Simulation summary

Task: estimate the rev-vdW-DF2 result for the cleavage of CH$_2$NH* into CH$_2$N* and H* on Al/Cu-terminated η2-CuAl(001) (setting with b shortest and a longest) (remark: this method missed its lab check).
Answer: activation energy (E$_a$) relative to the adsorbed reactant state 1.88 eV and saddle-point energy with respect to the gaseous reactant -0.30 eV

Task: estimate the rev-vdW-DF2 result for HCOO adsorbed on Ru(0001) precovered with 1.3 (Cp) per nm² (1.59 nm² cell) (remark: this method missed its lab check on clean surfaces).
Answer: E$_f$ [H$_2$O(g)/CH$_4$(g)/H$_2$(g) reference] 0.51 eV

Q: What does PBEsol on HSE06 geometries give for an O$_\text{i}$-Si$_\text{C}$ pair in 4H-SiC (4H polytype, charge -1, spin 1/2, on the hexagonal site of C, about Cs symmetry, nucleus: Si with 1 O at 1.82 Å, 3 C at 1.89 to 1.90 Å and 1 Si at 2.24 Å, 2.24 Å from the atom with the most spin) (remark: this charge is never the stable one; the isotropic part lacks core polarization)?
A: The ²⁹Si a$_{iso}$ is -47.8 MHz and the b(²⁹Si) (A∥ = a + 2b) is -18.5 MHz.

Q: What does r²SCAN+rVV10 give for an individual Re atom on the (100) surface of Ir (remark: this method missed its lab check on barriers)?
A: The minimum activation energy for surface diffusion by hopping is 1.619 eV and the adatom–substrate atom exchange barrier is 0.784 eV.

Q: What does r²SCAN ΔSCF on r²SCAN+rVV10 geometries give for a Si atom (in H3OSi; bonded to 2 H and O, and to 2 O of the surface) of the adsorbed product of the step O-SiH2(NEt2)* + H2O → O-SiH2(OH)* + HNEt2 (earlier: SiH2(NEt2)2 binds at O-H and loses NEt2 as HNEt2) on hydroxylated monoclinic HfO$_2$($\bar{1}$11) surface (2.3 terminal OH/nm², 2.3 bridging OH/nm²) (coverage 0.76 per nm²) (remark: not checked against measurements; the product may have lower forms)?
A: The ΔE$_B$ Si 2p3/2 relative to SiH2(NEt2)2 in the gas phase, Si with 2 H and 2 N neighbours is 0.53 eV, the initial-state part of the Si 2p3/2 shift (relative to Si bonded to 2 H and 2 N in gaseous SiH2(NEt2)2) is 1.55 eV and the final-state (screening) part of the Si 2p3/2 shift (relative to Si bonded to 2 H and 2 N in gaseous SiH2(NEt2)2) is -1.02 eV.

Task: estimate the ωB97M-V/SMD//B3LYP-D4 result for the aqueous cleavage of the Ge-Si bond of Ge(OH)3-SiH3 (a cluster model of SiGe) by OH⁻ with N(CH3)4⁺ (3 further explicit waters, etchant at 1 mol/L, its parts already together, associative path) (remark: this method missed its lab check; the change with temperature is unreliable; ωB97M-V's barriers for Ge and SiGe are far above those from measured etch rates).
Answer: ΔG‡ at 80 °C (maximum rise in G from the reactants or any prior minimum) 83.8 kJ mol⁻¹ and log10 of the Eyring rate constant per bond (s⁻¹) at 80 °C and 1 M preassociated etchant 0.5

Q: What does HSE06 ΔSCF on r²SCAN+rVV10 geometries give for a C atom (bonded to 2 H, N and C; C-N 1.52 Å, C-C 1.52 Å; one of 3 alike) of intact adsorbed SiH2(NEt2)2 on bare (0001) face of beta-Si$_3$N$_4$ (coverage 0.67 per nm²) (remark: its lab check passed, but had no case like this; the surface is metastable, as it has a lower form; partly dissociated, with a bond stretched by over 18%; at best metastable, as a reacted form is lower)?
A: The C 1s BE (vs. E$_{vac}$ of the adsorbate-free surface, one-point calibration to experiment) is 291.52 eV.

Task: estimate the HSE06 ΔSCF on r²SCAN+rVV10 geometries result for a surface O atom (bonded to 3 Ti, and to Mo of the adsorbate; 0.1 Å below the adsorbate-free surface's top heavy atom) beside intact adsorbed MoF6 on clean (101) face of TiO$_2$ in the anatase structure (coverage 0.86 per nm²) (remark: its lab check passed, but had no case like this; at best metastable, as a reacted form is lower).
Answer: O 1s BE (vs. E$_{vac}$ of the adsorbate-free surface, one-point calibration to experiment) 536.62 eV and ΔE$_B$(O 1s) relative to the substrate line 0.98 eV

Task: estimate the hybrid DFT (HSE06) result for the point defect Tc$_\text{Ti}$ in tetragonal SrTiO$_3$ (charge +2, spin 1/2, about C1 symmetry, nucleus: Tc with 6 O at 1.82 to 1.98 Å, part of the defect and with the most spin) (remark: some of the distortion may be the host's own).
Answer: Voronoi spin population of the atom 0.711 electrons, spin-up minus spin-down s occupation in the atom's PAW sphere 0.003 electrons, atomic p spin population ρ$_p$ (PAW sphere) 0.002 electrons, N$_d$↑ − N$_d$↓ in the atom's PAW sphere 0.702 electrons and f-projected spin magnetization within the atom's PAW sphere 0.001 electrons

Task: estimate the DFT (r2SCAN) result for Ca migration by the vacancy mechanism in TiSi in Pnma (on Si's site, paired with a vacancy of Si, axes b < c < a) (remark: not checked against measurements; the host rearranges differently round the pair and the lone vacancy; in the lowest pair an atom of Ti has filled the Si vacancy and left its own site empty).
Answer: vacancy–solute binding energy, positive for attraction 1.79 eV

Q: What does hybrid DFT (HSE06) give for an O atom (bonded to 3 Al at 1.78 to 1.89 Å; 3.2 Å from the defect's centre; 2.8 Å into the amorphous Al2O3 from the interface at the Si face (0001) of 4H-SiC) at an O vacancy (charge 0; 2.9 Å into the amorphous Al2O3 from the interface at the Si face (0001) of 4H-SiC) in a stack of 4H-SiC(0001) with an overlayer of Al$_2$O$_3$ (remark: one small model of the interface)?
A: The O IAO charge (ground state) is -0.90 e.

Q: What does BEEF-vdW on rescaled rev-vdW-DF2 geometries give for outward migration of atomic phosphorus at the silicon-terminated (10$\bar{1}$2) surface of NbSi$_2$ (1.0 P atoms/nm², from its most stable site up to 2.15 Å deep to that on the surface) (remark: not checked against measurements; a host atom moved far off its site; metastable, as a structure with a displaced host atom lies over 1 eV lower; the saddle leads to a state with a displaced host atom)?
A: The overall activation energy (no ZPE) is 0.02 eV.

Task: estimate the DFT (r2SCAN) result for CoAl in Pm-3m (in tension along [110], other stresses relaxed) (remark: run without spin, though a magnetic state lies lower at the highest stress; past the first instability in r2SCAN).
Answer: length of the most stretched Co–Al bond at 12.5% tensile strain 2.631 Å, length of the most stretched Co–Al bond at 15% tensile strain 2.672 Å, length of the most stretched Co–Al bond at 17.5% tensile strain 2.713 Å, length of the most stretched Co–Al bond at 20% tensile strain 2.755 Å, length of the most stretched Co–Al bond at 22.5% tensile strain 2.798 Å and length of the most stretched Co–Al bond at 25% tensile strain 2.840 Å

Task: estimate the harmonic transition-state theory on r²SCAN+rVV10//rev-vdW-DF2 result for the bond-breaking step Si$_2$H$_6$* → SiH$_3$SiH$_2$* + H* on silicon-precovered molybdenum (321), 5.4 Si nm⁻² (1.11 nm² cell) (remark: the same calculation in rev-vdW-DF2 missed its lab check on clean surfaces' barriers; a bond is so stretched that an adsorbate may be little more than its pieces).
Answer: log10 of the reverse reaction rate per site in s⁻¹ at unit coverages and 300 °C 4.6

Task: estimate the DFT (r2SCAN) result for a freestanding 0.5-nm-thick (0001)-oriented thin film of Cu$_2$Al$_3$ in P$\bar{3}$m1 (5 atomic layers, both faces Al-terminated and cut 0.95 Å above the next Cu layer, 300 K, current along [11-20], by projection on atomic spheres).
Answer: G$_{layer}$/G$_{total}$ (ballistic, layer 1 from the top, Al) 17.1 %, G$_{layer}$/G$_{total}$ (ballistic, layer 2 from the top, Cu) 29.0 % and G$_{layer}$/G$_{total}$ (ballistic, layer 3 from the top, Al) 7.9 %

Q: What does r²SCAN+rVV10 give for the reaction O-AlMe2* + AcOH → O-AlMe(OAc)* + CH4 (co-reactant's ligand exchange; following O-H* + AlMe3 → O-AlMe2* + CH4; the grafted Al is bonded to one O and one OH of the surface) on OH-terminated α-cristobalite SiO$_2$(101) with 4.9 OH nm⁻² as single silanols (1.63 nm² cell)?
A: The ΔZPE‡ relative to the adsorbed pre-reaction complex is -0.11 eV, the ZPE correction to the TS energy (relative to separated reactants) is -0.09 eV and the change in zero-point energy from isolated reactants to isolated products is -0.05 eV.